Simulation summary

## HZO (HfZrO<sub>4</sub>) (P2<sub>1</sub>), F<sub>i</sub>, atomically ordered alloy
HSE06 hybrid DFT results
remark: the guest may have taken a host atom's site
shortest F–Zr bond length, q = +3: 2.21 Å
shortest F–Zr bond length, q = +2: 2.20 Å
shortest F–Zr bond length, q = +1: 2.18 Å

## polar orthorhombic zirconia, F<sub>O</sub>, at the 4a Wyckoff position with 3 Zr + 1 O neighbours, average distance 2.23 Å
DD-RSH-CAM results
shortest F–Zr bond length, q = +1: 2.15 Å
distance of the F atom from the lattice site, charge +1: 0.05 Å
shortest F–Zr bond length, q = 0: 2.20 Å
distance of the F atom from the lattice site, charge 0: 0.04 Å